First-principles data

Al4SbAs2P (space group P-42m, #111) | HSE06@PBE | theoretical band gap 1.3 eV
Au, film with its surfaces parallel to the (311) planes, ~9 Å thick | PBEsol | workfunction 5.2 eV
galena (PbS) (space group Fm-3m), (001) surface, 11.8 Å film | revPBE (remark: doubtful: it includes the strain energy of another functional's geometry) | surface energy per unit area 0.0 J m⁻²
zinc-blende CdSe, (110) slab, slab thickness = 11.0 Å | WC | EA 4.5 eV; vs experimental value: CdSe (hexagonal, P63mc): electron affinity 4.95 eV